Computed values

crystal & symmetry & system & theory & remark & substitution energy E_sub [eV] \\
\hline
Zn3Ta & #123 & Ga_Zn (next to 4 Ta and 8 Zn), 1 in 24 & PBEsol & - & 0.24 \\
Al7GaLa2 & #99 & Ce_La (next to 12 Al and 4 Ga), 1 in 8 & HSE06 & doubtful: the reference from which the result counts may be unsound & -0.60 \\
CuTi5 & #65 & Li_Cu, 1 in 6 & r2SCAN+rVV10 & - & 1.32 \\
Ta2HfK3O9 & #164 & W_Ta, 1 in 6 & r2SCAN+D3(BJ)-ATM+SOC & doubtful: it includes the strain energy of another functional's geometry & 0.51 \\
Ir2RuSi2 & #164 & Au_Ir, 1 in 12 & r2SCAN+SOC & doubtful: it includes the strain energy of another functional's geometry & 0.78 \\
two-layer pseudowollastonite (CaSiO3) & - & Fe_Si (site 1 of 2), 1 in 6 & PBEsol & - & 5.91 \\
β1-Cu3Al & Fm-3m & Rh substituting for Cu (next to 8 Cu), 1 in 24 & PBEsol & doubtful & -0.59 \\
Pb7STe6 & P-1 & In substituting for Pb (site 4 of 4), 1 in 14 & MACE-MPA-0 (machine-learned potential) & - & 0.37 \\
ZrLaTe3 & #12 & Ti_Zr, 1 in 6 & r2SCAN+D3(BJ)-ATM & doubtful: it includes the strain energy of another functional's geometry & 0.27 \\
La2TiIr3Si4 & C222 & As substituting for Si (site 2 of 3), 1 in 12 & PBEsol & - & 0.53 \\
CaSr4O5 & #87 & Y_Ca, 1 in 4 & AM05 & doubtful: it includes the strain energy of another functional's geometry & 0.03 \\
CdMgSe2 & #115 & As_Se, 1 in 16 & PBEsol & - & 2.56 \\
GaNi7As2 & #139 & P_As, 1 in 10 & HSE06 & - & -0.83 \\
Ba2Pt5Au5 & Pmmm & Ca substituting for Ba (next to 6 Au and 12 Pt), 1 in 4 & PET-OMAD-S (machine-learned potential) & - & 0.02 \\
Zn$_2$HfO$_4$ & Imma & B atom occupying a Zn lattice site (4-fold site), substituted fraction x = 1/8 & LDA & doubtful: it includes the strain energy of another functional's geometry & 1.46 \\
NbSrNO2 & #99 & Y_Sr, 1 in 8 & PET-OMAD-S (machine-learned potential) & - & -0.35 \\
Zn3Cd2Te5 & #8 & Ga_Cd (site 2 of 2), 1 in 6 & HSE06 & doubtful: it includes the strain energy of another functional's geometry & 1.34 \\
Al4SrO7 & #15 & Hf_Al (site 2 of 2), 1 in 8 & HSE06 & doubtful & 1.95 \\
Sn2PbBaO6 & #25 & Sr_Ba, 1 in 4 & vdW-DF2 & doubtful: it includes the strain energy of another functional's geometry & -0.02 \\
ScHf2Cu9 & C2/m & Pd substituting for Cu (site 3 of 3), 1 in 27 & HSE06 & doubtful: it includes the strain energy of another functional's geometry & -1.08 \\
antifluorite Mg2Ge & - & P_Mg, 1 in 16 & HSE06 & doubtful: it includes the strain energy of another functional's geometry & 2.48 \\
Zn2CdTe3 & #20 & Ga_Zn (site 2 of 2), 1 in 8 & SevenNet-0 (machine-learned potential) & - & 0.29 \\
La3InO & R-3m & Ge substituting for In, 1 in 7 & r2SCAN+SOC & doubtful: it includes the strain energy of another functional's geometry & 0.16 \\
Al3CuRu & #107 & Ni_Ru, 1 in 5 & MACE-MPA-0 (machine-learned potential) & - & 0.93 \\
AgZr2S4 & #141 & Sc_Zr, 1 in 8 & PET-MAD-S 1.6 (machine-learned potential) & - & -1.22 \\
GaNi2La2 & #127 & Fe_Ni, 1 in 12 & r2SCAN & - & 1.81 \\
6R-TaSe2 & #160 & Na_Ta (site 1 of 2), 1 in 8 & HSE06 & doubtful: it includes the strain energy of another functional's geometry & 2.30 \\
Rb3PtH5 & P4/mbm & Ga substituting for Pt, 1 in 4 & r2SCAN & doubtful: two programs disagree under PBEsol & 2.49 \\
zinc blende MgTe & - & Si_Te, 1 in 16 & WC & doubtful: it includes the strain energy of another functional's geometry & 4.43 \\
M'-type TaGdO4 & - & Ru_Ta, 1 in 4 & r2SCAN & doubtful: it includes the strain energy of another functional's geometry & 7.84 \\
AlPd5Sc2 & #55 & La_Sc, 1 in 8 & r2SCAN & - & 1.15 \\
Mg2ZrTiN4 & P2/m & Ta substituting for Zr, 1 in 4 & r2SCAN+SOC & doubtful: it includes the strain energy of another functional's geometry & 0.69 \\